First-principles data

With DFT-PBE, we obtain for Co2RuSi [#225] a density of states N(E) averaged over approximately E_F ± 0.2 eV of 1.149 states/eV per atom, a Fermi-surface average of v_F of 2.530 10⁵ m/s, a spin polarization near E_F of -53.33 % and a max. atomic spin moment m_s of 1.460 μB.